{"compound": "[Pd(NH3)4]2+ in water", "system": "square planar, singlet", "method": "B3LYP-D4/C-PCM with no outer waters", "highest harmonic wavenumber [cm-1]": 3551}
{"compound": "amorphous InGaZnO4", "system": "O atom (bonded to 1 In, 2 Ga and 1 Zn at 1.90 to 2.32 Å), defect-free, quenched sample 4", "method": "r2SCAN", "remark": "such values missed their lab check; a learned potential made the glass", "quadrupole coupling C_Q of ¹⁷O [MHz]": 2.99, "field-gradient asymmetry η": 0.79}
{"compound": "amorphous SiO2 with 4.1 OH/nm²", "system": "reaction O-H* + Ru(tmm)(CO)3 → O-Ru(CO)3(tmm·H)* (Ru(tmm)(CO)3 = tricarbonyl(trimethylenemethane)ruthenium) at a full inhibitor layer of (dimethylamino)trimethylsilane (bound by SiMe3(NMe2) + H* → SiC3H9* + C2H7N; 2.8 per nm²), less one molecule per cell,, 1.45 nm² cell", "method": "ωB97M-V//r2SCAN+rVV10", "remark": "not checked against measurements; one patch of a glass that a learned potential made; the slab has a lower form", "transition-state energy (relative to the separated reactants) [eV]": 0.99, "activation barrier (from the adsorbed state) [eV]": 1.71, "shift of the transition-state energy by the inhibitor (inhibited less uninhibited surface, each at its best site) [eV]": 0.86, "reaction energy (from the separated reactants to the adsorbed products) [eV]": -0.35}
{"compound": "SiF4 on freestanding 1L-MoS2", "system": "coverage 0.72 per nm², intact", "method": "r2SCAN+rVV10", "net Bader charge on the adsorbate [e]": -0.03, "vacuum level shift on adsorption [eV]": 0.02}
{"compound": "gaseous Si(NCO)2", "system": "name: bis(isocyanato)silicon", "method": "PBE0-D3(BJ)//ωB97X-D3(BJ)", "remark": "not checked against measurements", "vertical ionization energy [eV]": 9.47, "adiabatic ionization energy [eV]": 8.98, "vertical electron affinity [eV]": 1.09, "adiabatic electron affinity [eV]": 1.35, "anion vertical detachment energy [eV]": 1.61}
{"compound": "isolated Si⁰–Ir⁰ atom pair", "system": "lowest electronic state found, relative to the separate atoms", "method": "scalar-relativistic PBE0", "remark": "not checked against measurements", "interaction energy (0.25 Å apart) [eV]": 10034.1, "interaction energy (0.3 Å apart) [eV]": 6408.9, "interaction energy (0.35 Å apart) [eV]": 4302.0, "interaction energy (0.4 Å apart) [eV]": 2993.7, "interaction energy (0.45 Å apart) [eV]": 2125.8, "interaction energy (0.5 Å apart) [eV]": 1533.8}
{"compound": "gas-phase dissociation MnCp(OH)⁻ → Mn(OH)⁻ + Cp", "method": "ωB97M-V//ωB97X-D3(BJ)", "remark": "not checked against measurements", "dissociation energy at 0 K [eV]": 2.63}
{"compound": "cubic boron arsenide", "space_group": "F-43m", "system": "nitrogen interstitial defect, charge -1", "method": "HSE06 (partly with r2SCAN force constants) + T-matrix", "remark": "not checked against measurements; from a small supercell, whose images affect the defect strongly; rough, as an atom is too loosely held to be harmonic; rough, as it relaxed to another structure than r2SCAN's; that move may be an artifact of one k-point; rough, as its distortion may be an artifact of one k-point", "resonant phonon-scattering frequency [THz]": 2.6}
{"compound": "H-covered 4H-SiC(000-1) with bilayer steps", "system": "reaction H* → H(g) (desorption of a radical) at a surface Si atom at a step's edge, 2.62 nm² cell", "method": "HSE06-D3(BJ)//r2SCAN+rVV10", "remark": "not checked against measurements", "desorption energy [eV]": 3.93}
{"compound": "Ir(111), with a quarter layer of O in fcc hollows (2×2)", "system": "C atom (in C3H5O; bonded to O and C, and to O of the surface) of reacted EtCOOH (split into C3H5O (on Ir and O) and OH (on Ir)), coverage 0.98 per nm²", "method": "r2SCAN ΔSCF on r2SCAN+rVV10 geometries", "remark": "its lab check passed, but had no case like this; other products may be lower", "core-level C 1s binding energy (from the Fermi level, calibrated to one measured line) [eV]": 286.95}
{"compound": "O vacancy with added H near the interface of SiO2 on the polar faces of GaN", "system": "0.7 Å into the amorphous SiO2 from interface 1, the Ga face, (0001), of GaN against SiO2", "method": "HISS", "remark": "one site in one model; the passivant doesn't stay bonded at the defect; the same calculation in HSE06 missed its lab check", "transition level above valence band of GaN (+3/+1) [eV]": 1.44}
{"compound": "palladium dioxide", "space_group": "P4_2/mnm", "method": "r2SCAN+rVV10//rev-vdW-DF2", "remark": "has imaginary modes; open d shells are described poorly without a U; only collinear orders in a small cell were searched", "net magnetic moment per formula unit [μB]": 0.23, "largest atomic moment [μB]": 0.11}
{"compound": "gas-phase reaction SbH2(iBu) → SbH2 + iBu", "method": "a collision-limit estimate on PBE0-D3(BJ)", "remark": "not checked against measurements", "log10 of an upper bound on the high-pressure rate constant in s⁻¹ (200 °C)": -5.6, "log10 of an upper bound on the high-pressure rate constant in s⁻¹ (300 °C)": -1.4, "log10 of an upper bound on the high-pressure rate constant in s⁻¹ (400 °C)": 1.6}
{"compound": "wurtzite AlN with Sb on 16.7% of the cation sites", "system": "stress-free, one quasi-random Al40Sb8N48 cell, uniform polarization reversal through the layered hexagonal structure", "method": "PBEsol", "remark": "not checked against measurements", "energy of the reversed state relative to the start, with the dopants left in place [meV per formula unit]": -4.8}
{"compound": "adsorbate-free Co (0001) facet", "system": "surface Co atom (bonded to 9 Co, and to 2 C and Co of the adsorbate; 0.3 Å above the adsorbate-free surface's top heavy atom) beside reacted CoCp2 (split into C10H8Co (on Co) and 2 × H (on Co)), coverage 1.19 per nm²", "method": "RPBE ΔSCF on r2SCAN+rVV10 geometries", "remark": "its lab check passed, but had no case like this; other products may be lower; about the mean of a spin-split line", "core-level Co 2p3/2 binding-energy shift (relative to the substrate's own line) [eV]": -0.25}
{"compound": "gas-phase reaction TiCl4(py) → TiCl4 + pyridine", "system": "py: pyridine", "method": "ωB97M(2)//PBE0-D3(BJ)", "remark": "not checked against measurements", "bond dissociation enthalpy at 298 K [kJ/mol]": 65.9}
{"compound": "an isolated pair of neutral Rb and Au atoms", "system": "lowest electronic state found, head-on collision, by centre-of-mass energy", "method": "scalar-relativistic r2SCAN", "remark": "not checked against measurements", "distance of closest approach (at 1000 eV) [Å]": 0.713, "distance of closest approach (at 3000 eV) [Å]": 0.520}
{"compound": "gaseous FeCp(CO)2⁺", "system": "triplet, cation of: dicarbonyl(cyclopentadienyl)iron", "method": "ωB97X-D3(BJ)", "zero-point energy [eV]": 2.777}
{"compound": "Hf0.5Zr0.5O2 (polar orthorhombic, Pca2_1) co-doped with Y on 6.25% and Ga on 6.25% of cation sites, with charge-compensating vacancies on 3.12% of the O sublattice", "system": "stress-free, one quasi-random Hf14Zr14Y2Ga2O62 cell, uniform polarization reversal with oxygen crossing the cation planes, through Pbcm", "method": "HSE06 on r2SCAN+rVV10 geometries", "remark": "not checked against measurements", "switching barrier [meV per formula unit]": 170.2}
{"compound": "unsupported (100) nanosheet comprising 2 cationic layers of orthorhombic Pca21-Hf0.5Zr0.5O2", "system": "polar axis c, Hf and Zr in alternate planes, with 2 × (O replaced by 2 F) on each face per 26 Å² cell", "method": "LDA on r2SCAN+rVV10 geometries", "remark": "not checked against measurements", "surface energy (mean of both faces, relative to the crystal and free HF and H2O at 0 K) [J/m2]": -1.2, "energy relative to the bulk monoclinic (P21/c) phase and free HF and H2O at 0 K [meV per cation]": -875.6, "energy of the crystal that it was cut from relative to the bulk monoclinic (P21/c) phase [meV per cation]": 43.3, "vacuum level at the polarization's positive face minus that at its negative face [eV]": 0.06}
{"compound": "a regular Si-O bond near the interface of HfO2/SiO2 on Si(001)", "system": "1.7 Å into the amorphous SiO2 from interface 1, the upper (001) face of Si against SiO2, total charge 0, reaction: among the atoms of Si-O + H2O, a step that breaks Hf-O and O-H and forms O-H and Si-O", "method": "r2SCAN", "remark": "one path at one site in one model; a more direct path may be much lower; not checked against measurements", "energy of the transition state relative to the neutral site alone and H2O in the gas [eV]": 1.37}
{"compound": "amorphous Y2O3", "system": "reaction Y-O + HF → Y-F + H-O of one molecule with one Y-O bond, at one 2.25 Å bond picked as typical, with the attacked Y bonded to 6 O, and the leaving O to 4 Y at angles of 97°, 100° and 149° to the bond", "method": "r2SCAN+rVV10", "remark": "this method missed its lab check on reaction energies; a learned potential made the glass; other bonds change too; the search is unsure in glasses with a metal; the molecule falls apart with no barrier; the attacked bond doesn't fully break", "reaction energy (from the free gas and the empty glass, negative if favourable) [eV]": -0.84}
{"compound": "Cu2O(100) surface bearing 5.6 bridging OH groups per nm², representing the native oxide of copper", "system": "reaction O-H* + AlMe2(OiPr) → O-AlMe2* + iPrOH (AlMe2(OiPr) = isopropoxodimethylaluminium), 1.43 nm² cell", "method": "optB88-vdW//r2SCAN+rVV10", "remark": "not checked against measurements", "reaction energy (from the separated reactants to the adsorbed products) [eV]": -2.01, "reaction energy (from the separated reactants to the separated products) [eV]": -0.68, "desorption energy of the gaseous product [eV]": 1.33}
{"compound": "clean p(2×2)-reconstructed Si(100) surface with asymmetric (buckled) dimers after uptake of 3.4 HF/nm²", "system": "1.18 nm² cell", "method": "HSE06//r2SCAN+rVV10", "remark": "r2SCAN+rVV10 missed its lab check on level shifts", "highest occupied level of the slab (relative to vacuum) [eV]": -6.25, "lowest unoccupied level of the slab (relative to vacuum) [eV]": -4.47}